DFT results

compound	space group	functional	result
Ag3Cd4	Immm, no. 71	r²SCAN	unscreened plasma energy of free electrons 8.85 eV; least unscreened plasma energy over polarisations 8.63 eV; lowest plasmon 7.64 eV; plasmonic quality −ε1/ε2 at 633 nm 1.1; sunlight absorbed by an opaque piece 19 %; daylight through a 10 nm film 24 %
Ca2O6TaTi	C2/m, no. 12	HSE	sizes of the largest moments within atomic spheres (Ti) 0.66 μB
Be2PdZr2	P4/mbm, no. 127	r²SCAN	states at the Fermi level per eV per atom of its element (Zr 4d) 0.93; states at the Fermi level per eV per atom of its element (Pd 4d) 0.21
CdGeK2Se4	I-4, no. 82	r²SCAN+rVV10	hole mass (in the ab plane) 1.3 m_e; hole mass (along c) 0.50 m_e
NaAlI4	Pnma	HSE	calculated band gap 4.49 eV
AsGe2Pd8	C2/m, no. 12	r²SCAN	permittivity at 633 nm (ε1) -1.0; permittivity at 633 nm (ε2) 19
In2MnS3Se	P1, no. 1	HSE	calculated least direct gap 2.39 eV
Ni3Pt	P63/mmc	r²SCAN	volume 11.9 Å³/atom
AlIrO6Sr2	Fm-3m, no. 225	r²SCAN	sizes of spin moments (with spin-orbit coupling, Ir) 0.56 μB
AgHf2Zn3	Fmmm, no. 69	r²SCAN	states at Fermi level with spin-orbit coupling 0.69 per eV per atom
C9H10F6O5	P21, no. 4	r²SCAN+rVV10 shifted to the HSE06 gap	refractive index at long wavelengths 1.49; electronic permittivity 2.21; refractive index at 589 nm 1.49; birefringence at long wavelengths 0.035; birefringence at 589 nm 0.036; Abbe number 85
Ba4Bi3O12Sr	C2/m, no. 12	r²SCAN	colour CIELAB (L*) 51; colour CIELAB (a*) 2; colour CIELAB (b*) 13; colour CIELAB (C*) 13